Computed values

According to r²SCAN, B2Os2Th in Fddd has a cell volume per atom of 15.2 Å³ per atom.